Calculated properties

r2SCAN+rVV10 gives a single layer of In₂S₃ adopting an α-In₂Se₃-type lattice (at -2% biaxial strain, uniform polarization reversal at fixed lattice, starting with the fourfold metal below and sixfold above, s is the path length over all atoms) (remark: not checked against measurements) a height of the middle anion above the metals' mean at s = 0.38 Å of 0.35 Å, a height of the middle anion above the metals' mean at s = 0.83 Å of 0.31 Å, a height of the middle anion above the metals' mean at s = 1.24 Å of 0.24 Å, a height of the middle anion above the metals' mean at s = 1.63 Å of 0.16 Å, a height of the middle anion above the metals' mean at s = 1.99 Å of 0.08 Å and a height of the middle anion above the metals' mean at s = 2.39 Å of 0.00 Å.